Simulation summary

Crystal & Space group & Functional & Remark & Energy relative to the composition-weighted average of Sc$_{8}$Si and Zr$_{8}$Si in their I4/mmm forms [meV atom⁻¹] \\
\hline
Zr5Sc3Si & Fmm2 & MS-B86bl & doubtful: it includes the strain energy of another functional's geometry & 10.34 \\